compound; case; method; remark; result
O in place of one Pt atom 4.0 Å below the Si-terminated PtSi(011) surface; axes b < a < c, O relaxes off the site; rev-vdW-DF2; -; "height of O relative to the top atomic plane of the clean surface -4.54 Å; O displacement from the ideal lattice site 1.14 Å; shortest O–Si distance 1.76 Å; Bader effective charge of O -1.67 e; largest atomic displacement in the host lattice 0.31 Å"
5-atom Ni cluster on the bare (001) surface of tetragonal, β-Mo2N-type W2N; most stable isomer lying flat on the surface; PBEsol; the surface is metastable, as it has a lower form; "closest Ni···Ni contact within the cluster 2.55 Å; d_min to surface N 1.83 Å; Bader charge transfer from the cluster to the support (positive when the cluster loses electrons) -1.43 e; μ_spin(cluster), Hirshfeld 0.0 μB; E_adh (vs. isolated cluster at its as-adsorbed geometry, positive if bound) 20.09 eV"